{"formula": "V4WRu intermetallic", "sg": "Cmmm, #65", "case": "(001) biaxial strain, ε = -2%", "xc": "PBEsol", "V/N [A^3/atom]": 13.0}
{"formula": "tantalum niobium silicide TaNb2Si6", "sg": "C222, #21", "xc": "MACE-MPA-0 (machine-learned potential)", "shear modulus (VRH average) [GPa]": 144.4, "Hill Young's modulus EH [GPa]": 360.2, "Poisson's ratio (Hill)": 0.247, "speed of sound (longitudinal, polycrystalline) [km s⁻¹]": 7.972, "transverse elastic wave velocity in the polycrystal [km s⁻¹]": 4.619, "elastic-constant Debye temperature TD [K]": 624.5}